{"formula": "nitrogen on the oxygen site near the interface of SiO2 on polar-face Al0.25Ga0.75N", "case": "amorphous SiO2 on Al0.25Ga0.75N(0001) (metal polarity), interface 1, 5.6 Å into the SiO2, Si coordination 2", "xc": "hybrid DFT (HSE06)", "remark": "one site in one model; this method missed its lab check", "vertical transition level relative to the valence band maximum of Al0.25Ga0.75N, q = 0 → -1 [eV]": 3.87, "relaxation energy after the vertical transition from charge 0 to -1 [eV]": 1.33, "vertical transition level relative to the valence band maximum of Al0.25Ga0.75N, q = -1 → 0 [eV]": 1.27, "relaxation energy after the vertical transition from charge -1 to 0 [eV]": 1.27, "1D configuration coordinate offset ΔQ, charge states 0/-1 [amu^½ Å]": 2.0}
{"formula": "Al vacancy near the Si3N4/Al0.25Ga0.75N interface, polar faces of Al0.25Ga0.75N", "case": "5.8 Å from interface 1 toward the Al0.25Ga0.75N bulk, metal-polar (0001) Al0.25Ga0.75N/Si3N4 boundary, bonds to 4 N", "xc": "hybrid DFT (HSE06)", "remark": "one site in one model; a metastable level; the defect moves or rebonds away from this site; this method missed its lab check; includes rebonding", "vertical transition level relative to the valence band maximum of Al0.25Ga0.75N, q = +3 → +2 [eV]": 2.19, "relaxation energy after the vertical transition from charge +3 to +2 [eV]": 1.01, "1D configuration coordinate offset ΔQ, charge states +3/+2 [amu^½ Å]": 9.8}